Calculated properties

With HSE06 on r2SCAN geometries, we obtain for an O atom (bonded to 1 In, 1 Ga and 2 Zn; 3.69 Å from the defect) at interstitial H (charge -1; as H on metal; nearest metals Zn at 1.8 Å, In at 2.0 Å, Zn at 2.1 Å, Ga at 3.1 Å and Ga at 3.4 Å) in InGaZnO4 quenched into the amorphous state at 3 K ps⁻¹ (remark: such values missed their lab check; a learned potential made the glass; usually not the lowest form at this charge; includes a lasting rearrangement of the glass) a ¹⁷O C_Q of -2.37 MHz.